First-principles data

Crystal  Case  Theory  WBO(Pb–Br)  Lowest Pb–OH2 Wiberg bond index  Maximum Pb–OH₂ Wiberg bond index
aqueous [PbBr(H2O)4]⁺ ion  roughly square pyramidal, singlet  ωB97M-V/SMD//B3LYP-D4 with no outer waters  0.57  0.16  0.24